{"compound": "Cd8S4Se3Te", "space_group": "P3m1", "method": "Stillinger-Weber (force field)", "V/N [A^3/atom]": 26.9}
{"compound": "thortveitite-type lutetium pyrosilicate", "method": "SCAN", "direction-averaged hole mass mh (harmonic mean) [m_0]": 2.670}